First-principles data

| compound | space group | system | functional | remark | change in the relaxed work of separation per V atom (its segregation energy from the crystal to the new surface, negative if it embrittles) [eV] | relative change in the relaxed work of separation (from the pure crystal's) [%] | relaxed work of separation (both faces together) [J/m²] |
|---|---|---|---|---|---|---|---|
| MoSi2 | I4/mmm | cleavage along a (001) plane doped with V at Mo sites, C11b structure with 2.44 V atoms per nm² (equivalently 1 per 4 2D primitive cells), neutral cell, separation between planes 1.33 Å apart, both cleavage faces terminated by Si | r²SCAN+rVV10 on r²SCAN geometries | not checked against measurements | -0.23 | -1.6 | 5.39 |